HfZr4O [C2/c], (11-3) surface by r2SCAN => E_surf 2.0 J/m²
AgCu9 [Pmmm] by r2SCAN => H2O adsorption energy using the regularized-restored SCAN (r²SCAN) functional -0.49 eV, NH3 adsorption energy using the regularized-restored SCAN (r²SCAN) functional -0.75 eV, r2SCAN adsorption energy difference (H2O minus NH3) 0.257 eV
AgBiOTe [P4/nmm] by r2SCAN+rVV10 => calculated density 9.17 g cm⁻³, signed distance to the hull of all other phases (positive above) 9 meV atom⁻¹, E_coh 3.42 eV per atom
CdTa2O6 [Pbcn] by r2SCAN+rVV10 => E_f -2.8 eV per atom
CdGe2O5 [P-1] by HSE06 => calculated direct band gap 3.76 eV, calculated band gap including spin-orbit coupling 3.60 eV, calculated density 6.19 g cm⁻³, signed distance to the hull of all other phases (positive above) 12 meV atom⁻¹
MgLiBN2 [I-4m2] by r2SCAN => E_f -1.1 eV per atom
Mn2LiN3 [Cmc2_1] by r2SCAN => calculated density 4.05 g cm⁻³, signed distance to the hull of all other phases (positive above) 134 meV atom⁻¹, E_coh 4.16 eV per atom, electronic DOS g(EF) 0.23 per eV per atom
Ag13Zn2 [P-1] by r2SCAN => volume per atom 17 Å³/atom